Q: What does r2SCAN+rVV10 give for hexagonal As$_{2}$Ba$_{3}$P$_{4}$Sr$_{3}$ in P-62m, no. 189?
A: The electron mass (in the ab plane) is 0.79 m_e and the electron mass (along c) is 0.14 m_e.

Q: What does r2SCAN meta-GGA give for tetragonal Ag$_{3}$AlCa$_{2}$Sn$_{4}$ in P-4m2, no. 115?
A: The mean Bader basin volume (Ca) is 15.9 Å³, the mean Bader basin volume (Ag) is 24.8 Å³, the mean Bader basin volume (Al) is 14.0 Å³ and the mean Bader basin volume (Sn) is 30.3 Å³.

Task: estimate the r2SCAN meta-GGA result for La6Pd13Zn4 in Im-3m.
Answer: interband ε2 (0.5 eV) 58, interband ε2 (0.75 eV) 44, interband ε2 (1 eV) 31, interband ε2 (1.25 eV) 31, interband ε2 (1.5 eV) 26 and interband ε2 (2 eV) 17

Task: estimate the r2SCAN meta-GGA result for triclinic CuO$_{14}$S$_{2}$Te$_{2}$Y$_{2}$ in P-1, no. 2.
Answer: sizes of spin moments (with spin-orbit coupling, Cu) 0.69 μB

Q: What does r2SCAN+rVV10 give for Rb3UPu2Te6 in C2/m?
A: The electrons per atom (filled shells, Rb 4p) is 6.0, the band centre from the valence band top (filled shells, Rb 4p) is -11.92 eV, the electrons per atom (filled shells, U 6d) is 2.0, the electrons per atom (filled shells, U 5f) is 3.1, the band centre from the valence band top (filled shells, U 5f) is -0.39 eV and the electrons per atom (filled shells, Pu 6d) is 2.0.

Task: estimate the r2SCAN meta-GGA result for cubic NNb$_{6}$Zn$_{6}$ in Fd-3m, no. 227.
Answer: interband ε2 (3 eV) 20 and interband ε2 (5 eV) 9.6

Task: estimate the r2SCAN meta-GGA result for tetragonal Ag$_{3}$GaZn$_{12}$ in P4/mmm, no. 123.
Answer: reflectance (450 nm) 82 %, reflectance (550 nm) 85 %, reflectance (633 nm) 89 % and reflectance (650 nm) 89 %

Task: estimate the r2SCAN meta-GGA result for Mg2Pt4ZnSi3 in P-4m2.
Answer: interband ε2 (0.5 eV) 79, interband ε2 (0.75 eV) 61, interband ε2 (1 eV) 42, interband ε2 (1.25 eV) 33, interband ε2 (1.5 eV) 28 and interband ε2 (2 eV) 18